Calculated properties

Formula & Case & Theory & Remark & Result \\
\hline
C migration in bulk Ir & - & rev-vdW-DF2 & the same calculation in r2SCAN missed its lab check & overall diffusion activation energy (migration plus any defect formation) 1.57 eV \\
in-plane Sn diffusion along the coincidence interface between Cu(111) and Si-terminated 3C-SiC(111) & near-coincidence 13:9 cell, rotated through 13.9°, SiC layer under -1.4% and -1.4% in-plane strain & GGA-PBEsol & the same calculation in r2SCAN missed its lab check; an idealized interface & [-101] diffusion activation energy, migration plus any defect formation 1.71 eV; [1-21] diffusion activation energy, migration plus any defect formation 1.71 eV; activation energy in the easiest direction minus the bulk value -0.06 eV; Q_gb − Q_v + E_seg (minimum over directions, E_seg < 0 for segregation) -0.26 eV \\
volume diffusion of Ru in BCC Mo & - & r²SCAN & this method missed its lab check & overall diffusion activation energy (migration plus any defect formation) 3.93 eV \\
Cl diffusion along the coincidence interface of Mo(110) with bcc Ta(110) & 9:8 lattice match, 19.5° rotation, strains of 1.1% and 1.1% in Ta & RPBE & the same calculation in r2SCAN missed its lab check; an idealized interface; metastable, as the host can rebuild around the defect; the defect probably lies lower away from the interface; an atom of the conductor has entered the other material & [-111] diffusion activation energy, migration plus any defect formation 3.69 eV; [1-12] diffusion activation energy, migration plus any defect formation 3.69 eV; activation energy in the easiest direction minus the bulk value 0.69 eV; Q_gb − Q_v + E_seg (minimum over directions, E_seg < 0 for segregation) -0.89 eV \\
N diffusion along the coincidence interface of Rh(111) with Si-terminated 3C-SiC(111) & matched at 4:3 surface cells, rotated by 30°, SiC strained by 0.7% and 0.7% & r²SCAN & this method missed its lab check; an idealized interface & [-101] diffusion activation energy, migration plus any defect formation 1.72 eV; [1-21] diffusion activation energy, migration plus any defect formation 1.72 eV; activation energy in the easiest direction minus the bulk value 0.49 eV; Q_gb − Q_v + E_seg (minimum over directions, E_seg < 0 for segregation) -0.57 eV \\
Nb diffusion along the coincidence interface of Ru(0001) with Ti-terminated TiN(111) & matched at 16:13 surface cells, rotated by 13.9°, TiN strained by 0.3% and 0.3% & r²SCAN & this method missed its lab check; an idealized interface & [2-1-10] diffusion activation energy, migration plus any defect formation 4.16 eV; [01-10] diffusion activation energy, migration plus any defect formation 4.16 eV; activation energy in the easiest direction minus the bulk value -0.89 eV; Q_gb − Q_v + E_seg (minimum over directions, E_seg < 0 for segregation) -1.08 eV \\
S diffusion along the Σ7(321)[-111] STGB in fcc Cu & - & RPBE & the same calculation in r2SCAN missed its lab check & [-111] diffusion activation energy, migration plus any defect formation 1.04 eV; [1-45] diffusion activation energy, migration plus any defect formation 1.04 eV \\
Si diffusion along the Σ17 (530)[001] symmetric tilt grain boundary in bcc W & - & GGA-PBEsol & the same calculation in r2SCAN missed its lab check & [001] diffusion activation energy, migration plus any defect formation 2.05 eV; [3-50] diffusion activation energy, migration plus any defect formation 3.15 eV \\
P diffusion along the coincidence interface of Ir(111) with Si-terminated 3C-SiC(111) & matched at 4:3 surface cells, rotated by 30°, SiC strained by 1.9% and 1.9% & RPBE & the same calculation in r2SCAN missed its lab check; an idealized interface & [-101] diffusion activation energy, migration plus any defect formation 2.75 eV; [1-21] diffusion activation energy, migration plus any defect formation 2.75 eV; activation energy in the easiest direction minus the bulk value 0.69 eV; Q_gb − Q_v + E_seg (minimum over directions, E_seg < 0 for segregation) -0.59 eV \\
Ru diffusion along the coincidence interface of Cu(111) with Ru(0001) & matched at 13:12 surface cells, rotated by 16.1°, Ru strained by -2.7% and -2.7% & RPBE & the same calculation in r2SCAN missed its lab check; an idealized interface & [-101] diffusion activation energy, migration plus any defect formation 1.62 eV; [1-21] diffusion activation energy, migration plus any defect formation 1.62 eV; activation energy in the easiest direction minus the bulk value -0.58 eV; Q_gb − Q_v + E_seg (minimum over directions, E_seg < 0 for segregation) -0.98 eV \\
O diffusion along the coincidence interface of Ru(0001) with O-terminated α-quartz SiO2(0001) & near-coincidence 13:4 cell, rotated through 13.9°, SiO2 layer under -0.9% and -0.9% in-plane strain & RPBE & the same calculation in r2SCAN missed its lab check; an idealized interface; some host atoms leave their sites in the lowest form; may depend on the cell's width & [2-1-10] diffusion activation energy, migration plus any defect formation 2.17 eV; [01-10] diffusion activation energy, migration plus any defect formation 2.17 eV; activation energy in the easiest direction minus the bulk value 1.18 eV; Q_gb − Q_v + E_seg (minimum over directions, E_seg < 0 for segregation) -2.12 eV \\
zinc interfacial diffusion at the coincidence-lattice interface of Cu(111) against Ta-terminated WC-type TaN(0001) & near-coincidence 4:3 cell, rotated through 30°, TaN layer under -0.6% and -0.6% in-plane strain & r²SCAN & this method missed its lab check; an idealized interface; may depend on the cell's width & [-101] diffusion activation energy, migration plus any defect formation 1.16 eV; [1-21] diffusion activation energy, migration plus any defect formation 1.16 eV; activation energy in the easiest direction minus the bulk value -0.74 eV; Q_gb − Q_v + E_seg (minimum over directions, E_seg < 0 for segregation) -0.80 eV \\
Ta transport along the (11-23)/[1-100] symmetric tilt grain boundary in hexagonal close-packed Ru & - & r²SCAN & this method missed its lab check; may depend on the cell's width & [1-100] diffusion activation energy, migration plus any defect formation 3.25 eV; [11-2-2] diffusion activation energy, migration plus any defect formation 3.29 eV; activation energy in the easiest direction minus the bulk value -1.85 eV; Q_gb − Q_v + E_seg (minimum over directions, E_seg < 0 for segregation) -2.69 eV \\
Ti diffusion along the coincidence interface of Mo(110) with Si-terminated 3C-SiC(111) & near-coincidence 6:5 cell, rotated through 19.5°, SiC layer under 2.3% and 0.2% in-plane strain & RPBE & the same calculation in r2SCAN missed its lab check; an idealized interface; may depend on the cell's width & [-111] diffusion activation energy, migration plus any defect formation 2.85 eV; [1-12] diffusion activation energy, migration plus any defect formation 2.85 eV; activation energy in the easiest direction minus the bulk value -1.25 eV; Q_gb − Q_v + E_seg (minimum over directions, E_seg < 0 for segregation) -1.40 eV \\
C diffusion along the coincidence interface of Cu(001) with TiN(001) & near-coincidence 13:9 cell, rotated through 33.7°, TiN layer under 1.5% and 1.5% in-plane strain & r²SCAN & this method missed its lab check; an idealized interface & [110] diffusion activation energy, migration plus any defect formation 1.35 eV; [-110] diffusion activation energy, migration plus any defect formation 1.35 eV; activation energy in the easiest direction minus the bulk value 0.19 eV; Q_gb − Q_v + E_seg (minimum over directions, E_seg < 0 for segregation) -1.25 eV \\
Ir self-diffusion along the coincidence interface of Ir(111) with Ta-terminated WC-type TaN(0001) & near-coincidence 16:13 cell, rotated through 13.9°, TaN layer under 2.7% and 2.7% in-plane strain & RPBE & the same calculation in r2SCAN missed its lab check; an idealized interface & [-101] diffusion activation energy, migration plus any defect formation 2.80 eV; [1-21] diffusion activation energy, migration plus any defect formation 2.80 eV; activation energy in the easiest direction minus the bulk value -1.27 eV \\